Calculated properties

Calculations on zinc-blende aluminum arsenide (F-43m, cubic) (+1% uniaxial strain along [111]) with PBEsol yield a polycrystalline shear modulus in the Voigt-Reuss-Hill approximation of 39.65 GPa, a Hill Young's modulus E_H of 100.1 GPa, a strain energy E_s of 0.879 meV per atom, a uniaxial normal stress (compression negative) of 1.236 GPa and a Poisson's ratio from the Hill-averaged bulk and shear moduli of 0.263. Measurements on unstrained AlAs (F-43m) find a shear modulus of 42.4 GPa and a Young's modulus of 116 GPa. Measurements on unstrained AlAs (zincblende, F-43m) find a Poisson's ratio of 0.26. Calculations on Al2AsSb (P-4m2, tetragonal) (-0.75% biaxial strain in the (001) plane) with LDA yield an average electron effective mass of 0.12 mₑ.